Computed values

- chemisorbed O atom on acac-modified Ru(0001) (ligand density 2.5 nm⁻²), 1.59 nm² cell, acac: acetylacetonate: r2SCAN+rVV10//rev-vdW-DF2 (remark: the same calculation in rev-vdW-DF2 missed its lab check on clean surfaces; the clean surface's cell may differ in width) change in adsorption energy from the clean surface (positive if weaker) 0.18 eV
- SiH4 adsorbed on Mo(110) precovered with 10.7 Si per nm², 1.12 nm² cell: RPBE//rev-vdW-DF2 (remark: the same calculation in rev-vdW-DF2 missed its lab check on clean surfaces; an adsorbed state may be short-lived; it may split as it lands; it binds differently on the clean surface) change in adsorption energy from the clean surface (positive if weaker) 1.98 eV